DFT results

| Formula | Case | Method | Remark | ΔH(298 K) relative to separated reactants [kJ/mol] |
|---|---|---|---|---|
| reactant complex for gas-phase abstraction from RuF5 by CH3 to give RuF4 and CH3F | quintet | ωB97M-V//ωB97X-D3(BJ) | not checked against measurements | -94.6 |
| the reactant complex of the gas-phase ligand exchange TiHBr3 + BH3 → TiH2Br2 + BH2Br | singlet | ωB97M-V//ωB97X-D3(BJ) | not checked against measurements | -176.1 |
| reactant complex of the gas-phase ligand exchange SiH2(CH2CH3)(N(CH3)2) + Zn(C2H5)2 → SiH(CH2CH3)2(N(CH3)2) + ZnH(C2H5) | singlet | ωB97M-V//ωB97X-D3(BJ) | not checked against measurements | -31.0 |
| reactant complex of the gas-phase abstraction Ir(Me-amd)(CO)2 + CH3 → Ir(CH3NC(CH2)NCH3)(CO)2 + CH4 | doublet; Me-amd: N,N'-dimethylacetamidinate | PW6B95-D3(BJ)//ωB97X-D3(BJ) | not checked against measurements | -6.4 |